* Sc6YGaN8 in P-1: DFT-PBEsol (remark: doubtful: it relaxed to a cell whose proportions differ from the given one's by over 8%) conduction-band effective mass 0.20 m0
* CdMgCl4 in C2/m: r²SCAN+D3(BJ)-ATM conduction-band effective mass 0.47 m0
* Al6As5P in P31m: DFT-PBE (remark: doubtful) conduction-band effective mass 0.19 m0
* rhombohedral bismuth telluride in R-3m, free-standing 2D crystal, 1L nanosheet: DFT-PBEsol conduction-band effective mass 0.09 m0
* Ba4Zr2HfPbO12 in I4/mmm: DFT-PBE (remark: doubtful) conduction-band effective mass 0.48 m0
* MgCd2Zn3O6 in R3: DFT (LDA) conduction-band effective mass 0.13 m0
* Zn3SSeTe in P3m1: PBE+D3(BJ) conduction-band effective mass 0.12 m0
* GeSb2SeTe3 in Cm: DFT (LDA) (remark: doubtful: the gap is so narrow that the bands may be inverted) conduction-band effective mass 0.13 m0
* HfTi2Ni3Sn3 in Imm2: DFT-PBE (remark: doubtful) conduction-band effective mass 0.68 m0
* Cs3OI in P63/mmc: PBE+D3 conduction-band effective mass 0.34 m0
* Zn6SeSTe4 in C222: PW91 conduction-band effective mass 0.09 m0
* Ga4TeSeS2 in Cm, free-standing 2D crystal, 1L nanosheet: MS2 (remark: doubtful) conduction-band effective mass 0.24 m0
* Ga4AlP4As in Cm: DFT-r2SCAN (remark: doubtful) conduction-band effective mass 0.33 m0
* Y2TaNbO8 in P-1: DFT-PBE (remark: doubtful) conduction-band effective mass 0.68 m0
* BiSbSTe2 in R3m: r²SCAN+D4 conduction-band effective mass 0.39 m0
* BiSb5Se2Te7 in Cm: r²SCAN+D3(BJ) (remark: doubtful: the gap is so narrow that the bands may be inverted) conduction-band effective mass 0.16 m0
* TaAsO5 in C2/c: DFT-PBE conduction-band effective mass 0.74 m0
* Sn2GeSiO8 in C2: DFT-PBEsol conduction-band effective mass 0.47 m0
* scandium niobate in Pc: DFT-PBEsol conduction-band effective mass 1.62 m0
* Zn6Ga2AlBN8 in P1: DFT-PBEsol conduction-band effective mass 0.25 m0
* Mo4S3Te2Se3 in Pm: rev-vdW-DF2 (remark: doubtful) conduction-band effective mass 0.57 m0
* ZnCd3Se4O12 in P-1: DFT (LDA) conduction-band effective mass 0.55 m0
* BaSrZrTiO6 in F-43m: DFT-PBEsol conduction-band effective mass 0.58 m0
* ZrTi3S2O6 in C2/m: DFT-PBE (remark: doubtful: the gap is so narrow that the bands may be inverted) conduction-band effective mass 0.30 m0